Simulation summary

Q: What does ωB97X-D3(BJ) give for the transition state of the gas-phase protolysis TiCpCl3 + HI → TiCl3I + CpH (singlet path)?
A: The interatomic distance R(Ti-C) of the cleaving bond is 2.39 angstrom, the Mayer bond order of the breaking Ti–C bond is 1.64, the interatomic distance R(H-I) of the cleaving bond is 2.04 angstrom, the Mayer bond order of the breaking H–I bond is 0.36, the incipient Ti–I bond distance is 2.86 angstrom and the Mayer bond order (MBO) of the Ti–I bond being formed is 0.76.